With DFT (PBEsol), we obtain for the (11-20) surface of B2PSb in R3m (8.6 Å thick) an E_vac − E_VBM of 4.89 eV. With vdW-DF, we obtain for a freestanding sheet of PbO in Pnma (1-layer-thick film) an E_vac − E_VBM of 4.39 eV. Calculations on a freestanding sheet of CdBr2 in R-3m (1-layer-thick film) with r2SCAN+rVV10 yield an E_vac − E_VBM of 7.58 eV. Calculations on the (100) surface of Sr5Se4Te in I4/m (9.9 Å thick) with PBEsol+D3(BJ) yield an E_vac − E_VBM of 4.23 eV. Calculations on a sheet of Nb2Sn3S7Se3 in Cm (1 layer) with r2SCAN+D3(BJ) yield an E_vac − E_VBM of 5.72 eV. Calculations on the (010) surface of BeZnTe2 in Pna21 (16.5 Å thick) with rSCAN yield an E_vac − E_VBM of 5.49 eV. Calculations on the (100) surface of RbBaBr3 in Pmmn (7.3 Å film) with DFT (PBEsol) yield an E_vac − E_VBM of 5.39 eV. With EV93, we obtain for the (100) surface of GeO2 in Pnma (9.7 Å thick) an E_vac − E_VBM of 6.41 eV. With LAK, we obtain for the (001) surface of MgS2 in Pa-3 (12.1 Å thick) an E_vac − E_VBM of 5.95 eV. With DFT (PBEsol), we obtain for the (100) surface of BaSn2Te3 in C2/c (14.0 Å thick) an E_vac − E_VBM of 5.32 eV. Calculations on the (11-20) surface of Cd3S2Te in P3m1 (6.4 Å thick) with HSE06 hybrid DFT yield an E_vac − E_VBM of 6.11 eV. Calculations on a film, in (10-10) orientation, of PbSnS2 (~8 Å slab cut parallel to the {211} planes of the cubic parent structure) with DFT-LDA yield an E_vac − E_VBM of 4.80 eV. Calculations on the (11-20) surface of InSiO3 in P-31m (9.5 Å thick) with HSE06 hybrid DFT yield an E_vac − E_VBM of 7.94 eV. Calculations on the (100) surface of HgZnSeTe in Pmn21 (6.4 Å film) with TM yield an E_vac − E_VBM of 5.31 eV. With HSE06 hybrid DFT, we obtain for the (010) surface of In3Al2NP4 in Cm (5.9 Å thick) an E_vac − E_VBM of 5.84 eV. With PBEsol+D3(BJ), we obtain for the (110) surface of δ-LiAlO2 (5.5 Å thick) an E_vac − E_VBM of 6.00 eV.